According to r2SCAN, the (010) surface of Hf12O23 (#5) has a surface formation energy of 1.44 J/m².